Calculated properties

the first transition state in the aqueous cleavage of the In-As bond of In(OH)2(H2O)-AsH2 (a cluster model of InAs) by acid hydrolysis with H3O⁺, 3 further explicit waters, etchant at 1 mol/L, hydrolysis; at this point: 3 H transfers; ωB97M-V/SMD//B3LYP-D4; IAO charge on the leaving As: 0.06 e